First-principles data

Task: estimate the DFT-HSE06 result for Sb on Si's site next to Te on Si's site in diamond cubic Si [Fd-3m] (net spin 0 μB at charge +3 and 1 μB at charge +2) (remark: the pair isn't bound at some charges; such values missed their lab check).
Answer: emission width at 0 K (electron capture at charge +3) 0.10 eV

Q: What does HISS give for a Ti atom occupying a Hf lattice site (Ti_Hf) in ordered Hf₀.₅Zr₀.₅O₂ [Pc, No. 7] (M_tot = 2 μ_B at q = +2, M_tot = 1 μ_B at q = +1) (remark: the same atoms are lower as another defect; such values missed their lab check)?
A: The emission width at 0 K (electron capture at charge +2) is 0.58 eV.

Q: What does DD-r2SCAN give for the Ge–S complex (Ge_Si–S_C) in 4H-SiC [P6₃mc, No. 186] (on the C h site and the Si h site, net spin polarization 1 μB in the +1 charge state and 0 μB in the 0 charge state) (remark: the pair isn't bound at some charges; such values missed their lab check)?
A: The emission width at 0 K (hole capture at charge 0) is 0.51 eV.